DFT results

DFT-PBEsol run on Ta2Mo3 (Fmmm) finished: bulk modulus B = 250 GPa